{"formula": "Rh2Y3", "sg": "R-3", "xc": "r2SCAN meta-GGA", "E_f [eV per atom]": -0.8}
{"formula": "TlOs2O8P", "sg": "P1", "xc": "r2SCAN meta-GGA", "E_f [eV per atom]": -1.4}
{"formula": "Tl5Ag9Se6", "sg": "P312", "xc": "DFT (PBE)", "E_f [eV per atom]": -0.1}
{"formula": "Pd3KO6", "sg": "Cmcm", "xc": "DFT (PBEsol)", "E_f [eV per atom]": -0.7}
{"formula": "Li2ZnO2", "sg": "I41/acd", "xc": "r2SCAN meta-GGA", "E_f [eV per atom]": -1.5}
{"formula": "Re2Hf", "sg": "P63/mmc", "xc": "DFT (PBE)", "E_f [eV per atom]": -0.4}
{"formula": "InCu2NaI6", "sg": "C2", "xc": "r²SCAN+rVV10", "E_f [eV per atom]": -0.6}
{"formula": "TlRh2Mg", "sg": "I4/mmm", "xc": "r2SCAN meta-GGA", "E_f [eV per atom]": -0.3}